Computed values

Cr5P4 (I4/m, #87) by r²SCAN-L → electronic density of states near the Fermi level (within about 0.4 eV) 0.594 states/eV per atom
LiCaAlN2 (P2_1/c, #14), Bi substituting for Ca (Bi_Ca), 1/8 substitution by HSE06 → unit cell dimension a 5.834 angstrom, lattice parameter b 6.877 angstrom, lattice parameter c 5.793 angstrom, doped-site bond distance d_avg, averaged over the 12 nearest neighbours 2.845 angstrom, relative change in volume per atom 2.470 %
Ag3VTe4 (P-43m, #215) by HSE06 → theoretical widest band gap in the vicinity of the Fermi level 1.368 eV, theoretical energy gap between occupied and unoccupied states 1.368 eV
MgZrRhZn (F-43m, #216) by PBEsol → volume per atom 17 Å^3/atom
diindium pentatelluride(II), 2D slab, layer count 2 by HSE12 → theoretical E_g (direct) 1.818 eV
Sr8Sb5S (I-4, #82) by HSE06 → electronic density of states near the Fermi level (within about 0.4 eV) 0.466 states/eV per atom
CaH2F4 (Fddd, #70), neutral F vacancy (V_F), simulation box of 28 atoms by DD-PBE0 → theoretical widest band gap in the vicinity of the Fermi level 7.778 eV, theoretical energy gap between occupied and unoccupied states 7.778 eV, total spin moment m_s of the cell 1 μ_B, maximum local spin moment 0.351 μ_B
Sr4Zr4O11 (P1, #1), Ta substituting for Zr (Ta_Zr) (site 4 of 4), 1/8 substitution by r²SCAN+rVV10 (remark: doubtful: the moment doesn't fit the electron count, so bands are partly filled on this k-mesh) → total spin moment m_s of the cell 0.571 μ_B, maximum local spin moment 0.105 μ_B
FeCoPt3Ni4 (Cm, #8) by HSE06 → magnetic moment 1.2 μB/atom
Zr5TaGe4 (P4/m), Si substituting for Ge, 1 in 12 by r²SCAN → unit cell dimension a 7.074 angstrom, lattice parameter c 3.769 angstrom, doped-site bond distance d_avg, averaged over the 9 nearest neighbours 2.764 angstrom, relative change in volume per atom -0.339 %
RbCl2 (I4/mmm, #139), (100) face, 9.0 Å thick film by PBEsol → E_surf 0.2 J/m^2
M-europium tantalate, Cl substituting for O (Cl_O) (3-fold site), 1/16 substitution by PBEsol → unit cell dimension a 7.131 angstrom, lattice parameter b 11.32 angstrom, lattice parameter c 5.129 angstrom, d_avg (doped site to nearest atom) 2.439 angstrom, relative change in volume per atom 5.984 %
magnesium molybdate (C2/c, #15), F substituting for O (F_O) (2-fold site), 1/24 substitution by r²SCAN+D3(BJ) → unit cell dimension a 6.271 angstrom, lattice parameter b 12.00 angstrom, lattice parameter c 4.847 angstrom, relative change in volume per atom 0.043 %
BSe, neutral Se vacancy in a sheet, 36-atom cell, B-rich by PBEsol → defect formation enthalpy ΔH_f 3.8 eV
KV2Br3Cl3 (Cm, #8) by LDA (remark: doubtful: it includes the strain energy of another functional's geometry) → mixing enthalpy with respect to P-31m KV2Cl6 and P-31m KV2Br6 -0.798 meV per atom
Ta3MoN4 (P2/m, #10), (110) face, 7.5 Å thick film by HISS (remark: doubtful: it includes the strain energy of another functional's geometry) → E_surf 2.6 J/m^2